Simulation summary

Li2ThN2 (space group P-3m1) / r²SCAN+rVV10 / ΔH_f: -1.24 eV per atom